amorphous oxide with a metal composition of In:Ga:Zn = 2:1:3, In atom (bonded to 5 O; 3.20 Å from the defect) at interstitial H (charge +1; as a hydroxyl; nearest metals In at 2.6 Å, Ga at 2.6 Å, In at 2.7 Å, In at 3.1 Å and In at 3.2 Å) | HSE06 on r2SCAN geometries (remark: such values missed their lab check, which had only other elements; a learned potential made the glass; includes a lasting rearrangement of the glass) | ¹¹⁵In NMR quadrupolar coupling parameter C_Q -224 MHz
amorphous oxide with a metal composition of In:Ga:Zn = 1:3:6, In atom (bonded to 5 O; 3.82 Å from the defect) at interstitial H (charge -1; as H on metal; nearest metals Zn at 1.7 Å, Zn at 1.8 Å, Zn at 1.9 Å, Zn at 2.4 Å and Ga at 3.1 Å) | DFT-r2SCAN (remark: such values missed their lab check, which had only other elements; a learned potential made the glass; usually not the lowest form at this charge; includes a lasting rearrangement of the glass) | ¹¹⁵In NMR quadrupolar coupling parameter C_Q -377 MHz | EFG tensor asymmetry 0.83
amorphous oxide of In and Zn in the atomic ratio 1:3, In atom (bonded to 5 O; to 6 O without the defect; 3.35 Å from the defect) at an O vacancy holding two H (charge +2; as one H on metal and a hydroxyl; the missing O was bonded to 1 In and 3 Zn; nearest metals In at 1.9 Å, Zn at 2.2 Å, Zn at 2.2 Å, Zn at 2.3 Å and In at 3.3 Å) | DFT-r2SCAN (remark: such values missed their lab check, which had only other elements; a learned potential made the glass) | ¹¹⁵In NMR quadrupolar coupling parameter C_Q 117 MHz | EFG tensor asymmetry 0.68
amorphous oxide of In and Ga in the atomic ratio 1:2, In atom (with a share of the trapped electrons; neighbours O at 2.15, 2.21, 2.22 and 2.33 Å; nearest metal Ga at 2.58 Å; 1.54 Å from the defect) at an O vacancy with one H 3.6 Å away (charge -1; as H on metal; the missing O was bonded to 1 In and 2 Ga; the metals nearest to the vacant site are In at 1.5 Å, Ga at 1.7 Å, In at 2.5 Å, Ga at 3.0 Å and Ga at 3.3 Å) | DFT-r2SCAN (remark: such values missed their lab check, which had only other elements; a learned potential made the glass; metals trap two of the electrons, and in HSE06 such forms are almost never as stable as charge +1; the sign means little, as η is near 1) | ¹¹⁵In NMR quadrupolar coupling parameter C_Q -290 MHz | EFG tensor asymmetry 0.95
amorphous In-Ga-Zn oxide (In:Ga:Zn = 1:2:1), In atom (bonded to 5 O; to 6 O without the defect; 2.89 Å from the defect) at an O vacancy (charge 0; the missing O was bonded to 1 In and 2 Ga; nearest metals Ga at 1.5 Å, Ga at 1.8 Å, In at 2.9 Å, In at 2.9 Å and Zn at 3.2 Å) | HSE06 on r2SCAN geometries (remark: such values missed their lab check, which had only other elements; a learned potential made the glass) | ¹¹⁵In NMR quadrupolar coupling parameter C_Q 352 MHz
amorphous oxide of In and Ga in the atomic ratio 1:1, In atom (bonded to 5 O; 3.73 Å from the defect) at an O vacancy holding two H (charge 0; as two H on metals; the missing O was bonded to 2 In and 1 Ga; nearest metals Ga at 1.7 Å, In at 2.2 Å, In at 2.2 Å, In at 3.6 Å and Ga at 3.7 Å) | HSE06 on r2SCAN geometries (remark: such values missed their lab check, which had only other elements; a learned potential made the glass; the sign means little, as η is near 1) | ¹¹⁵In NMR quadrupolar coupling parameter C_Q 239 MHz
amorphous oxide with a metal composition of In:Ga:Zn = 10:1:1, In atom (bonded to 5 O; to 6 O without the defect; 2.53 Å from the defect) at an O vacancy (charge +2; the missing O was bonded to 4 In; nearest metals In at 2.3 Å, In at 2.5 Å, In at 2.5 Å, In at 3.1 Å and In at 3.6 Å) | DFT-r2SCAN (remark: such values missed their lab check, which had only other elements; a learned potential made the glass; the sign means little, as η is near 1) | ¹¹⁵In NMR quadrupolar coupling parameter C_Q 202 MHz | EFG tensor asymmetry 0.99
amorphous oxide with a metal composition of In:Ga:Zn = 5:1:3, In atom (with a share of the trapped electrons; neighbours O at 2.16, 2.24, 2.28, 2.31 and 2.34 Å; nearest metal In at 3.15 Å; 1.87 Å from the defect) at an O vacancy (charge 0; the missing O was bonded to 4 In; nearest metals In at 1.8 Å, In at 1.9 Å, In at 1.9 Å, In at 3.6 Å and In at 3.7 Å) | HSE06 on r2SCAN geometries (remark: such values missed their lab check, which had only other elements; a learned potential made the glass) | ¹¹⁵In NMR quadrupolar coupling parameter C_Q 126 MHz | EFG tensor asymmetry 0.67